AlMe3 adsorbed on fluorinated bixbyite Y2O3(111), with 9.3 F per nm², coverage 0.52 per nm², intact | r2SCAN+rVV10 (remark: one of several forms of this termination) | shortest C-Y bond length between adsorbate and surface 2.80 Å | shortest Al-O bond length between adsorbate and surface 1.82 Å | largest Al-C bond length change, adsorbed minus free molecule 0.081 Å